1. M'-type GdTaO4: r²SCAN largest local spin moment inside an integration sphere 6.87 Bohr magnetons
2. InOsO4 [P21/c]: r²SCAN Os–O nearest-neighbor distance 1.93 Å, In–O nearest-neighbor distance 2.10 Å
3. rhombohedral RbLi6SbO6 [R-3m]: HSE06 calculated minimum direct band gap 5.21 eV, bandgap calculated with spin–orbit coupling (SOC) 5.21 eV, calculated direct gap Eg,dir with spin-orbit coupling included 5.21 eV
4. Ta3CoB7 [Cmcm]: r²SCAN average Bader volume of Ta 11.7 Å^3, average Bader volume of Co 8.7 Å^3, average Bader volume of B 7.8 Å^3
5. trigonal KYCu2Sb2 [P-3m1]: r2SCAN+rVV10 electronic DOS at the Fermi energy 0.19 per eV per atom
6. tetragonal VRuAg2 [P4/nmm]: r²SCAN bulk modulus K 142 GPa
7. monoclinic K2CdPH [P21/m]: r²SCAN electron effective mass 0.37 mₑ
8. orthorhombic Na5GaO4 [Pbca]: r²SCAN mean Bader charge on sodium atoms 0.85 e, mean Bader charge on gallium atoms 1.75 e, mean Bader charge on oxygen atoms -1.50 e
9. monoclinic TlHgRuCl6 [C2]: HSE06 calculated electronic band gap 1.62 eV
10. tetragonal CaPd7Te2 [I4/mmm]: r²SCAN V/N 18.8 Å^3/atom
11. hexagonal HfZrTi [P-6m2]: r²SCAN mean Bader charge on hafnium atoms 0.29 e, mean Bader charge on zirconium atoms -0.44 e, mean Bader charge on titanium atoms 0.15 e
12. monoclinic Ba3Pd4P4 [C2/m]: r²SCAN reflectivity (450 nm) 29 %, reflectivity (550 nm) 33 %, reflectivity (633 nm) 38 %, reflectivity (650 nm) 38 %